Calculated properties

formula, system, method, remark, reaction energy with each species adsorbed separately [eV]
the reaction CH3C(CH)O* → CH3CCH* + O* on Ir(100), -, r2SCAN+rVV10//rev-vdW-DF2, not checked against measurements, -0.31
the reaction Rh(EtCp)(chd)* → Rh(EtCp)* + chd* on Rh(100), "chd: 1,3-cyclohexadiene", RPBE//rev-vdW-DF2, this method puts whole depositions too far uphill, -2.22
step in which surface-bound Al(CH3CH(CH2)CH3)2 and RuCl4 react to leave Al(CH3CH(CH2)CH3)2Cl and RuCl3 bound to the (110) face of RuAl terminated by aluminum and ruthenium, -, RPBE//rev-vdW-DF2, this method puts whole depositions too far uphill, 0.38